compound & symmetry & case & method & result \\
\hline
Sc$_{2}$Mn$_{2}$CSi$_{2}$ & I4/mmm & point defect Ti$_{\mathrm{Sc}}$, 1 out of 10 & r²SCAN & density of states within about 0.4 eV of the Fermi energy 0.657 states/eV per atom; spin polarisation of the electronic states near the Fermi level 0.80 %; total spin magnetic moment of the cell 10.57 Bohr magnetons; largest single-site spin moment (m$_{max}$) 1.498 Bohr magnetons \\
Mg$_{2}$PtPd & Cmmm & point defect Au$_{\mathrm{Pt}}$, 1 out of 8 & HSE06 & density of states within about 0.4 eV of the Fermi energy 0.214 states/eV per atom \\